Computed values

compound	system	theory	remark	standard Gibbs energy change at 25 °C [kJ/mol]
aqueous conversion of [Hf(C2H2O3)(H2O)6]²⁺ (dodecahedral, singlet, ligand bound by 1 alcohol O and 1 carboxyl O) to [Hf(C2H3O3)(OH)(H2O)4]²⁺ (pentagonal bipyramidal, singlet, ligand bound by 1 alcohol OH and 1 carboxyl O, protonated at coordinated alcohol O)	balanced by liquid water; ligand, in any protonation state: glycolate	LC-ωPBE-D3(BJ)/SMD//B3LYP-D4 with no outer waters	not checked against measurements	-9.9
aqueous conversion of [Ca(SO4)(OH)(H2O)5]⁻ (distorted pentagonal bipyramidal, singlet, ligand bound by 1 sulfuryl O) to [Ca(SO4)(OH)(H2O)4]⁻ (pentagonal bipyramidal, singlet, ligand bound by 2 sulfuryl O)	balanced by liquid water; ligand, in any protonation state: sulfate	ωB97M-V/SMD//B3LYP-D4 with no outer waters	not checked against measurements	-4.6
the aqueous conversion of [Y(SO4)2(H2O)7]⁻ (capped square antiprismatic, singlet, ligand bound by 2 sulfuryl O) to [Y(SO4)2(H2O)5]⁻ (capped trigonal prismatic, singlet, ligand bound by 2 sulfuryl O)	balanced by liquid water; ligand, in any protonation state: sulfate	PBE0-D3(BJ)/SMD//B3LYP-D4 with no outer waters	not checked against measurements	-21.3
aqueous conversion of [Zr(C6H10NO4)(OH)(H2O)2] (capped octahedral, singlet, ligand bound by 2 alcohol O, 1 amine N and 1 carboxyl O) to [Zr(C6H11NO4)(OH)2] (octahedral, singlet, ligand bound by 1 alcohol O, 1 alcohol OH, 1 amine N and 1 carboxyl O, protonated at coordinated alcohol O)	balanced by liquid water; ligand, in any protonation state: bicinate	r2SCAN-D4/SMD//B3LYP-D4 with no outer waters	not checked against measurements	-6.6
aqueous conversion of [Cd(C2H7NO)(OH)(H2O)4]⁺ (octahedral, singlet, ligand bound by 1 amine N, protonated at alcohol O) to [Cd(C2H7NO)(OH)(H2O)]⁺ (tetrahedral, singlet, ligand bound by 1 alcohol OH and 1 amine N, protonated at coordinated alcohol O)	balanced by liquid water; ligand, in any protonation state: ethanolamine	PBE0-D3(BJ)/SMD//B3LYP-D4 with no outer waters	not checked against measurements	-11.5
the aqueous conversion of [Pb(C2H7NO)2(H2O)]²⁺ (roughly square pyramidal, singlet, ligand bound by 2 alcohol OH and 2 amine N, protonated at coordinated alcohol O ×2) to [Pb(C2H7NO)2(H2O)2]²⁺ (square pyramidal, singlet, ligand bound by 1 alcohol OH and 2 amine N, protonated at alcohol O and coordinated alcohol O)	balanced by liquid water; ligand, in any protonation state: ethanolamine	PBE0-D3(BJ)/SMD//B3LYP-D4 with no outer waters	not checked against measurements	17.3
aqueous conversion of [Ca(C6H6O7)(H2O)5] (dodecahedral, singlet, ligand bound by 1 alcohol OH and 2 carboxyl O, protonated at carboxyl O and coordinated alcohol O) to [Ca(C6H6O7)(H2O)6] (capped octahedral, singlet, ligand bound by 1 carboxyl O, protonated at alcohol O and carboxyl O)	balanced by liquid water; ligand, in any protonation state: citrate	LC-ωPBE-D3(BJ)/SMD//B3LYP-D4 with no outer waters	not checked against measurements	20.8
aqueous conversion of [Ru(C2HO4)(H2O)5]⁺ (octahedral, singlet, ligand bound by 1 carboxyl O, protonated at carboxyl O) to [Ru(C2HO4)(H2O)4]⁺ (octahedral, singlet, ligand bound by 2 carboxyl O, protonated at carboxyl O)	balanced by liquid water; ligand, in any protonation state: oxalate	ωB97M-V/SMD//B3LYP-D4 with no outer waters	not checked against measurements	-1.5
the aqueous conversion of [Ba(C2HO4)(H2O)7]⁺ (tricapped trigonal prismatic, singlet, ligand bound by 2 carboxyl O, protonated at carboxyl O) to [Ba(C2HO4)(H2O)8]⁺ (tricapped trigonal prismatic, singlet, ligand bound by 1 carboxyl O, protonated at carboxyl O)	balanced by liquid water; ligand, in any protonation state: oxalate	r2SCAN-D4/SMD//B3LYP-D4 with no outer waters	not checked against measurements	16.2
aqueous conversion of [TaO(C5H7O2)2(OH)] (distorted octahedral, singlet, ligand bound by 4 carbonyl O) to [TaO(C5H7O2)(C5H8O2)(OH)2] (octahedral, singlet, ligand bound by 3 carbonyl O, protonated at carbonyl O)	balanced by liquid water; ligand, in any protonation state: acetylacetonate	PBE0-D3(BJ)/SMD//B3LYP-D4 with no outer waters	not checked against measurements	27.2
aqueous conversion of [Sn(SO4)(OH)(H2O)2]⁻ (distorted seesaw, singlet, ligand bound by 1 sulfuryl O) to [Sn(SO4)(OH)(H2O)]⁻ (trigonal pyramidal, singlet, ligand bound by 1 sulfuryl O)	balanced by liquid water; ligand, in any protonation state: sulfate	r2SCAN-D4/SMD//B3LYP-D4 with no outer waters	not checked against measurements	-8.2
aqueous conversion of [Cu(C5HF6O2)(H2O)4]⁺ (octahedral, doublet, ligand bound by 2 carbonyl O) to [Cu(C5HF6O2)(H2O)2]⁺ (square planar, doublet, ligand bound by 2 carbonyl O)	balanced by liquid water; ligand, in any protonation state: hexafluoroacetylacetonate	ωB97M-V/SMD//B3LYP-D4 with no outer waters	not checked against measurements	16.7
the aqueous conversion of [Pb(H3SiO4)2(H2O)2] (seesaw, singlet, ligand bound by 2 O, protonated at O ×6) to [Pb(H3SiO4)2(H2O)] (trigonal pyramidal, singlet, ligand bound by 2 O, protonated at O ×6)	balanced by liquid water; ligand, in any protonation state: silicate	ωB97M-V/SMD//B3LYP-D4 with 12 explicit outer waters and a learned potential's vibrations	not checked against measurements; unsure by about 10 kJ/mol	20.0
aqueous conversion of [ReO3(C4H5O6)(H2O)] (distorted octahedral, singlet, ligand bound by 1 alcohol O and 1 carboxyl O, protonated at alcohol O and carboxyl O ×2) to [ReO3(C4H5O6)] (trigonal bipyramidal, singlet, ligand bound by 1 alcohol O and 1 alcohol OH, protonated at carboxyl O ×2 and coordinated alcohol O)	balanced by liquid water; ligand, in any protonation state: L-tartrate	PBE0-D3(BJ)/SMD//B3LYP-D4 with no outer waters	not checked against measurements	-7.8
aqueous conversion of [La(C6H4O2)(OH)(H2O)4] (distorted pentagonal bipyramidal, singlet, ligand bound by 2 phenolic O) to [La(C6H4O2)(OH)(H2O)3] (trigonal prismatic, singlet, ligand bound by 2 phenolic O)	balanced by liquid water; ligand, in any protonation state: catecholate	ωB97M-V/SMD//B3LYP-D4 with no outer waters	not checked against measurements	-9.0
the aqueous conversion of [Pb(C6H5O2)(H2O)2]⁺ (distorted seesaw, singlet, ligand bound by 1 phenolic O and 1 phenolic OH, protonated at coordinated phenolic O) to [Pb(C6H5O2)(H2O)4]⁺ (square pyramidal, singlet, ligand bound by 1 phenolic O, protonated at phenolic O)	balanced by liquid water; ligand, in any protonation state: catecholate	PBE0-D3(BJ)/SMD//B3LYP-D4 with no outer waters	not checked against measurements	18.4